Computed values

## bare (1-102)-oriented α-Al2O3 surface, etch step *Al + *OH + HCl(g) → *Al-Cl + H2O(g) (HCl turning OH into H2O; once the site has reacted with 1 HCl), 1.22 nm² surface cell
r2SCAN+rVV10 results
remark: the saddle covers only a later part of the step
Al-Cl distance at the transition state (a bond that the reaction forms): 2.58 Å
O-H distance at the transition state (a bond that the reaction forms): 2.03 Å
scissile Cl–H bond length in the transition structure: 1.31 Å
O-Al distance at the transition state (a bond that the reaction breaks, shortest of 3): 1.82 Å
O-Al distance at the transition state (a bond that the reaction breaks, longest of 3): 2.48 Å